{"formula": "Y3Au", "sg": "Pnma, No. 62", "case": "(001) slab, Au termination above Y", "xc": "r2SCAN", "work function Φ [eV]": 3.43}
{"formula": "aragonite-type SrCO3", "case": "Cl_O, site 4c at 0.1 0.25 0.59", "xc": "r2SCAN with HSE06 band edges", "ZPL energy for hole capture by the 0 charge state [eV]": 3.26, "dFC (hole capture, initial charge state 0) [eV]": 2.52, "mean phonon energy of the q → q + 1 hole-capture transition with q = 0 [meV]": 69, "lower limit of the Huang-Rhys parameter for hole capture at q = 0": 36.5, "classical activation barrier to radiationless hole capture at a centre of charge 0 [eV]": 0.05}
{"formula": "La(Ru1−xPtx)2 (x = 0.25)", "sg": "Fd-3m, No. 227", "case": "substitutionally disordered alloy", "xc": "r2SCAN", "E_mix [meV per atom]": -38.1, "enthalpic interaction parameter [eV per shared site]": -0.305, "crystal density [g/cc]": 11.2, "(V − V_Vegard)/V_Vegard [%]": 0.0}
{"formula": "NH4NaSO4·2H2O", "sg": "P2_12_12_1, No. 19", "case": "(001) slab, Na termination above O", "xc": "r2SCAN+rVV10", "outward shift δz of outer Na atoms with respect to mid-slab [angstrom]": -0.37}